| formula | symmetry | system | theory | remark | result |
|---|---|---|---|---|---|
| Cl loss from adsorbed Al(CH3)2Cl to give Al(CH3)2* and Cl* on Al/Co-terminated CoAl(110) with 14.3 atoms/nm² of predeposited Al | - | lateral cell area: 0.91 nm² | optB88-vdW//rev-vdW-DF2 | the same calculation in rev-vdW-DF2 missed its lab check on clean surfaces' barriers; it may split as it lands; further bonds break past the saddle | activation energy from the adsorbed reactant 0.24 eV |
| niobium disilicide | P6222, hexagonal | P on Si's site near Si on Nb's site | LAK + defect scattering theory | not checked against measurements; less reliable, as a host atom has left its site; another form has nearly the same energy | Δρ_0,avg/c in the dilute limit 66.0 μΩ cm per at.% |
| one adsorbed In atom on an Pd(111) substrate | - | - | RPBE | the same calculation in r2SCAN+rVV10 missed its lab check on metal adatoms; the slab's magnetism may be an artefact | adsorption energy referenced to the isolated gas-phase atom (negative if bound) -3.165 eV |
| a-Ga-Zn-O (cation ratio Ga:Zn = 1:2) | - | O atom (bonded to 3 Zn at 1.91 to 1.95 Å), quenched, defect-free, sample ID 4 | LAK on r²SCAN geometries | such values missed their lab check; a learned potential made the glass | nuclear quadrupole coupling constant C_Q of ¹⁷O 2.40 MHz |
| gas-phase dissociative ionization e⁻ + Ti(C5Me5)H3 → Ti(C5Me5)H2 + H⁺ + 2 e⁻ | - | - | PBE0-D3(BJ)//ωB97X-D3(BJ) | not checked against measurements | thermochemical threshold at 0 K 15.96 eV |
| one Zr atom filling a single Si vacancy in the uppermost plane of the Co/Si-terminated CoSi (100) facet | - | - | rev-vdW-DF2 | this method missed its lab check on pure metals; the clean slab may be magnetic | formation energy of substitutional Zr on the Si site (referenced to the elemental solids) 0.00 eV |
| amorphous oxide with a metal composition of In:Ga:Zn = 1:2:1 | - | O atom (bonded to 2 Ga and 1 Zn; 2.82 Å from the defect) at interstitial H (charge -1; as a hydroxyl; nearest metals Ga at 2.2 Å, Zn at 2.4 Å, Zn at 2.5 Å, Ga at 2.5 Å and Zn at 2.6 Å) | DFT-r2SCAN | not checked against measurements; a learned potential made the glass; metals trap two of the electrons, and in HSE06 such forms are almost never as stable as charge +1; includes a lasting rearrangement of the glass; without the cell's charged background, about 0.2 eV higher per unit of positive charge; with the core hole its sign may differ | initial-state O 1s core-level shift (CLS) from the mean O binding energy in the defect-free film -0.22 eV; initial-state oxygen 1s core-electron binding energy minus that of the same atom without the defect 0.15 eV |
| a-In-Ga-O (cation ratio In:Ga = 1:2) | - | O atom (neighbours Ga at 1.85 Å (which has 4 O), Ga at 1.87 Å (4 O), In at 2.21 Å (5 O); 3.74 Å from the defect) at an O vacancy holding one H (charge +1; as H on metal; the missing O was bonded to 1 In and 2 Ga; nearest metals Ga at 1.8 Å, Ga at 1.9 Å, In at 2.1 Å, Ga at 3.0 Å and Ga at 3.3 Å) | HSE06 ΔSCF on r²SCAN geometries | not checked against measurements; a learned potential made the glass; without the cell's charged background, about 0.2 eV higher per unit of positive charge | oxygen 1s core-level binding energy minus its mean value in the film without defects 0.37 eV |